LDA run on a bilayer of WSSe (S-W-Se from the bottom) on MoSSe (Se-Mo-S from the bottom) in AbA CbC stacking, sites lettered from the bottom, anions in capitals, strained to a common lattice (remark: not checked against measurements) finished: energy difference ΔE with respect to the AbA BaB stacking order = 17.78 meV per unit cell, interlayer distance between facing atomic planes = 2.923 Å, Δφ (electrostatic potential in vacuum, above minus below) = 27.7 mV, interlayer shear mode (SM) frequency for rigid layers = 16.6 cm^-1, layer-breathing phonon frequency with the layers treated as rigid = 26.8 cm^-1
r2SCAN-D4//ωB97X-D3(BJ) run on silyl-transfer reaction IrCl3 + SiH4 → Ir(SiH3)Cl2 + HCl in the gas phase (remark: not checked against measurements; strong spin-orbit coupling is left out) finished: enthalpy change from reactants to products at 298 K = -80.6 kJ/mol